DFT results

crystal	space group	case	theory	calculated band gap [eV]
monoclinic Tl$_2$Li$_2$STe$_3$	No. 5	+0.5% biaxial strain in the (001) plane	HSE06	1.34
cubic Ru$_2$Nb	No. 227	-	optB86b-vdW	0.00
orthorhombic RhZnScO$_4$	No. 74	+1.5% biaxial strain in the (100) plane	HSE06	2.57
orthorhombic MoLaN$_3$	No. 26	+0.8% uniaxial strain along [010]	mTASK	1.33
orthorhombic Mg$_3$CdS$_3$Se	No. 25	-	r²SCAN0	4.47
orthorhombic Pd$_2$Ta	No. 71	-2.25% uniaxial strain along [001]	OFR2	0.00
orthorhombic BaLiP	No. 63	-	optB88-vdW	1.02
tetragonal InBAl$_2$Sb$_4$	No. 82	-	HSE06	1.09
tetragonal CdZnHfSc	No. 99	on the lattice of ScHfZnIn	HSE06	0.00
trigonal Ni$_2$AlFe$_3$	No. 156	-	HISS	0.00
monoclinic Zn$_2$CdSSe$_2$	No. 8	+2% uniaxial strain along [100]	TASK	2.48
tetragonal Ir$_7$PdSi$_4$	No. 121	-	HSE12	0.00